Calculated properties

Crystal & System & Theory & Remark & BE(C 1s) relative to E$_{vac}$ of the surface prior to adsorption (single-line experimental calibration) [eV] \\
\hline
amorphous HfO$_{2}$ with a surface OH density of 6.7 nm⁻² & C atom (in a molecule with no bond to the surface; bonded to 3 H and Si; one of 6 alike) of intact adsorbed SiMe3(NHSiMe3), coverage 0.84 × 10¹⁴ cm⁻² & PBEsol ΔSCF on r2SCAN+rVV10 geometries & its lab check passed, but had no case like this; one small patch, and a learned potential made the glass & 288.73 \\
amorphous Al$_{2}$O$_{3}$ bearing 7.2 fluorine atoms per square nanometer & C atom (bonded to O and W; one of 6 alike) of intact adsorbed W(CO)6, coverage 0.90 × 10¹⁴ cm⁻² & r2SCAN ΔSCF on r2SCAN+rVV10 geometries & its lab check passed, but had no case like this; one small patch, and a learned potential made the glass; the surface is metastable, as it has a lower form & 293.77 \\
OH-terminated α-cristobalite SiO$_{2}$(101) bearing 4.9 single Si–OH groups per square nanometer & C atom (in C3H9O4Si; bonded to 3 H and C) of the adsorbed product of the step O-SiHMe(OEt)* + O3 → O-SiH(OEt)(OOOMe)* (earlier: SiHMe(OEt)2 binds at O-H and loses OEt as EtOH), coverage 0.61 × 10¹⁴ cm⁻² & PBEsol ΔSCF on r2SCAN+rVV10 geometries & its lab check passed, but had no case like this; the product may have lower forms & 290.44 \\
hydroxylated wurtzite ZnO(0001) surface with 5.6 OH per nm² in bridge sites & C atom (in C7H19N2Sn; bonded to H, 2 C and Sn) of the adsorbed product of the step O-H* + Sn(iPr)(NMe2)3 → O-Sn(iPr)(NMe2)2* + HNMe2, coverage 0.92 × 10¹⁴ cm⁻² & HSE06 ΔSCF on r2SCAN+rVV10 geometries & its lab check passed, but had no case like this; the slab has an unscreened polarization field; the slab's own field lowers the top's lines by roughly 0.2 eV against the substrate's; the product may have lower forms & 288.25 \\